Computed values

PET-OMat-S (machine-learned potential) run on TaIrRhZn (I-4m2) finished: bulk modulus = 229 GPa
GGA-PBEsol run on ScPb2 (P21/m) finished: density of states within about 0.4 eV of the Fermi level = 0.626 states/eV per atom, shear modulus (Hill average) = 28.13 GPa, Young's modulus (Hill average) = 73.19 GPa, Poisson's ratio (Hill average) = 0.301, longitudinal speed of sound in a polycrystal = 3.136 km/s, transverse speed of sound in a polycrystal = 1.673 km/s
GGA-PBEsol run on L12 CuAu3, Cr-for-Au substitution (CrAu), substituted fraction x = 1/24 finished: density of states within about 0.4 eV of the Fermi level = 0.317 states/eV per atom, spin polarisation near the Fermi level = 0.24 %, net spin moment of the cell = 3.908 μB, largest spin moment on one atom = 3.493 μB
mBEEF run on AlPt2MgBa (I-4m2, #119), Pd-for-Pt substitution (PdPt), substituted fraction x = 1/10 finished: density of states within about 0.4 eV of the Fermi level = 0.438 states/eV per atom